HSE run on wurtzite AlN (space group P63mc), Fe on Al's site, charge -1, spin 2, about Cs symmetry finished: sum of Al atomic spin populations = 0.08 electrons, sum of Fe atomic spin populations = 3.62 electrons, sum of N atomic spin populations = 0.30 electrons